Simulation summary

ordered In0.5Al0.5P (space group P-4m2, no. 115), platinum incorporated on the indium sublattice (Pt(In)); HSE06; emission width at 300 K (electron capture at charge 0) 0.25 eV
C-type Sc2O3, interstitial tungsten (W(i)); DD-RSH-CAM (remark: a lower state may be missing; a charge may not be stable; this method missed its lab check on levels); emission width at 300 K (hole capture at charge +2) 0.66 eV
ordered Mg0.5Zn0.5Se (space group P-4m2, no. 115), carbon incorporated on the zinc sublattice (C(Zn)), chemically ordered alloy; DD-RSH-CAM; emission width at 300 K (hole capture at charge 0) 0.52 eV
YAl3N4 (space group Cm, no. 8), beryllium incorporated on the aluminum sublattice (Be(Al)), chemically ordered alloy, 2a site, 4 N neighbors, mean bond length 1.92 Å; HSE06 (remark: not checked against measurements); emission width at 300 K (electron capture at charge 0) 0.58 eV
zinc-blende AlP (space group F-43m), Pt on Al's site; HSE06; emission width at 300 K (hole capture at charge -1) 0.27 eV
Mg3CdTe4 (space group P-43m), Zr on Mg's site, an ordered alloy; HSE06; emission width at 300 K (electron capture at charge +2) 0.28 eV
MgAl2O4 spinel (space group Fd-3m), Ru on Al's site; HSE06; emission width at 300 K (electron capture at charge +1) 0.73 eV